Formula; Space group; Case; Method; Result
Ca2Y2O5; Cmce, orthorhombic; -; Boltzmann equation in r2SCAN; "share of the lattice thermal conductivity that is tunnelling between modes at 300 K by the Boltzmann equation in r2SCAN 20.59 %; ratio of the best direction's lattice thermal conductivity to the worst's at 300 K by the Boltzmann equation in r2SCAN 1.24; lattice thermal conductivity in its worst direction at 300 K by the Boltzmann equation in r2SCAN 2.96 W/(m K); mean width of the phonons, as a share of their frequency, at 300 K by the Boltzmann equation in r2SCAN 3.52 %; mean lattice thermal conductivity in r2SCAN at 300 K 3.37 W/(m K)"
MnO(SeO4); C2/c, monoclinic; -; r2SCAN; "density 4.24 g/cm³; energy above competing phases 123 meV/atom; cohesive energy 3.93 eV/atom"
InSnO3; P-31m; -; evGW0 from r2SCAN; least direct gap by evGW0 3.03 eV
V2Cr2C3; C2/m, monoclinic; -; r2SCAN; "largest atomic moment 1.39 μB; magnetisation 0.00 T; size of the spin polarisation at Fermi level 0.00 %; lead of parallel spins over the best other order -46 meV per magnetic atom"
Na3MoN3; Cc, monoclinic; -; HSE06; magnetic moment 0.0 μB per atom
A15 Mo3Pt; -; -; r2SCAN, from the Fermi surface; mean plasma frequency 4.82 eV
Ba3Zr2O7; I4/mmm; -; r2SCAN; formation energy -3.5 eV per atom
BaSn2O5; Pbam, orthorhombic; temperature: 300; Boltzmann equation in PET-MAD, on a structure that the potential relaxed and DFT didn't; "mean lattice thermal conductivity at 300 K by the Boltzmann equation in a learned potential 7.79 W/(m K); lattice thermal conductivity in its best direction at 300 K by the Boltzmann equation in a learned potential 8.86 W/(m K); lattice thermal conductivity in its worst direction at 300 K by the Boltzmann equation in a learned potential 6.55 W/(m K); ratio of the best direction's lattice thermal conductivity to the worst's at 300 K by the Boltzmann equation in a learned potential 1.35; mean lattice thermal conductivity with one isotope of each element at 300 K by the Boltzmann equation in a learned potential 7.88 W/(m K); mean width of the phonons, as a share of their frequency, at 300 K by the Boltzmann equation in a learned potential 1.28 %"
HfTi3N4; Cmmm; -; r2SCAN; "contrast of the reflectance between polarisations at 633 nm 5 points; mean ε2 of the transitions between bands from 800 to 2500 nm 8.9; mean absorption of a small sphere in water from 700 to 1350 nm 1.6 μm² per μm³; mean absorption of a small sphere in water from 400 to 700 nm 49.2 μm² per μm³"
antifluorite Rb2O; Fm-3m; -; r2SCAN; bulk modulus 28 GPa
PbIn3O6; R-3, rhombohedral; -; r2SCAN; magnetic moment 0.0 μB per atom
ScO2; C2/m, monoclinic; -; r2SCAN; electronic permittivity by r2SCAN 4.47